First-principles data

Compound & Theory & Remark & Result \\
\hline
Bi(0001) deposited on Al-terminated 211 MAX-type Ti$_{2}$AlC(0001) & r2SCAN+rVV10 & - & ideal work of separation (W$_{sep}$) 0.78 J/m^2; adhesion energy W$_{ad}$ (capped at twice the metal's surface energy) 0.62 J/m^2; equilibrium wetting angle θ$_{eq}$ 0 degrees; interfacial separation 2.58 angstrom \\
Pnma IrGe(101) on P-6m2 InSe(0001) & r2SCAN+rVV10 & this method failed a lab check: work of separation & separation work 0.39 J/m^2 \\
CuPd(110) deposited on HfO$_{2}$(100) (polar orthorhombic hafnia type) & r2SCAN+rVV10 & this method failed a lab check: a work of adhesion's change between two substrates & ideal work of separation (W$_{sep}$) 1.28 J/m^2; adhesion energy W$_{ad}$ (capped at twice the metal's surface energy) 1.28 J/m^2; equilibrium wetting angle θ$_{eq}$ 110 degrees \\
Ta(110) deposited on Ti-terminated tetragonal perovskite-type PbTiO$_{3}$(100) & r2SCAN+rVV10 & this method failed its lab check & ideal work of separation (W$_{sep}$) 2.50 J/m^2; adhesion energy W$_{ad}$ (capped at twice the metal's surface energy) 2.50 J/m^2; equilibrium wetting angle θ$_{eq}$ 97 degrees \\
zinc-blende ZnTe(110)/tetragonal CdSnP$_{2}$(110), lattice match 2 & r2SCAN+rVV10 & - & separation work 1.22 J/m^2; minimum atom–atom separation across the interface 2.30 angstrom; potential step due to the interface dipole -0.02 eV \\
Ag(111) deposited on Si-terminated FeSi-type CoSi(111) & r2SCAN+rVV10 & - & ideal work of separation (W$_{sep}$) 2.42 J/m^2; adhesion energy W$_{ad}$ (capped at twice the metal's surface energy) 2.42 J/m^2; equilibrium wetting angle θ$_{eq}$ 18 degrees; interfacial separation 1.58 angstrom \\
P4/mmm TiAlN2(001) [rock salt (100)] on R-3m HgIn(01-12) & r2SCAN+rVV10 & - & separation work 1.35 J/m^2; closest atomic contact across the interface 2.88 angstrom; Φ(TiAlN$_{2}$) − Φ(HgIn) -2.28 eV \\
Pnma Ni2Si(001) on C2/c Bi2Ti4O11(100) & r2SCAN+rVV10 & this method failed a lab check: work of separation & separation work 1.37 J/m^2 \\